Computed values

PBEsol gives zeta phase FeZn13 ((001) plane strained biaxially by +1.6%, remaining dimensions unchanged) a DOS within ~0.4 eV of E_F of 0.288 states/eV per atom and an average in-plane normal stress (+ tensile, − compressive) of 3.587 GPa.